{"compound": "PdGeS₃", "space_group": "No. 36", "system": "two-dimensional structure, 1 layer", "method": "DFT (LDA)", "electron affinity [eV]": 4.95}
{"compound": "In₃Ga₃SSe₅", "system": "two-dimensional structure", "method": "r2SCAN+rVV10", "remark": "doubtful", "electron affinity [eV]": 4.16}
{"compound": "PdF₄", "system": "thin film exposing the (100) face, about 12 Å thick, with Cl for the outermost F", "method": "HISS", "remark": "doubtful: this k-mesh is coarse for a metal", "electron affinity [eV]": 8.15}
{"compound": "CaCO₃", "space_group": "No. 2", "system": "(001) surface, 6.2 Å film", "method": "DFT (r2SCAN)", "electron affinity [eV]": 0.98}
{"compound": "RhTeCl", "system": "neutral chlorine-on-tellurium antisite (ClTe) in a sheet, 36-atom cell", "method": "HISS", "remark": "doubtful", "electron affinity [eV]": 4.26}
{"compound": "CuBiSF2", "space_group": "Cmcm", "system": "(110) surface, 3.7 Å film", "method": "AM05", "electron affinity [eV]": 3.21}
{"compound": "Mg₂GeSi₂O₈", "space_group": "No. 12", "system": "(001) surface, 7.6 Å film", "method": "optB88-vdW", "electron affinity [eV]": 4.72}
{"compound": "Rb2CaZn2Se4", "space_group": "C2/m", "system": "(010) surface, 6.2 Å film", "method": "DFT-PBEsol", "electron affinity [eV]": 2.93}
{"compound": "In₄GaPSb₄", "space_group": "No. 8", "system": "(010) surface, 8.9 Å film", "method": "DFT (r2SCAN)", "electron affinity [eV]": 3.77}
{"compound": "LuBiO₄", "space_group": "No. 15", "system": "(010) surface, 5.5 Å film", "method": "HSEsol+SOC", "electron affinity [eV]": 5.36}
{"compound": "CaZnOS", "space_group": "No. 186", "system": "(11-20) surface, 5.6 Å film", "method": "DFT (r2SCAN)", "electron affinity [eV]": 2.16}
{"compound": "Na2UI6", "space_group": "R-3", "system": "sheet, 2 layers", "method": "r2SCAN+SOC", "electron affinity [eV]": 5.37}
{"compound": "RbK5As2", "space_group": "P3m1", "system": "(11-20) surface, 5.8 Å film", "method": "hybrid DFT (HSE06)", "electron affinity [eV]": 1.68}
{"compound": "BeZnS₂", "space_group": "No. 122", "system": "(110) surface, 3.6 Å film", "method": "DFT (LDA)", "electron affinity [eV]": 2.93}
{"compound": "In₅P₂As₃", "space_group": "No. 119", "system": "(100) surface, 8.5 Å film", "method": "hybrid DFT (HSE06)", "electron affinity [eV]": 3.81}
{"compound": "In4GaP4As", "space_group": "Imm2", "system": "(010) surface, 6.2 Å film", "method": "AM05", "electron affinity [eV]": 4.64}